First-principles data

1. tetragonal Cu$_2$P (space group #129): PET-MAD-S 1.6 (machine-learned potential) elastic stiffness constant C$_{44}$ 34.88 GPa, Poisson's ratio from the Hill-averaged bulk and shear moduli 0.369, speed of sound (longitudinal, polycrystalline) 5.154 km/s, isotropic aggregate V$_S$ 2.352 km/s, elastic Debye temperature θ$_D$ 338.2 K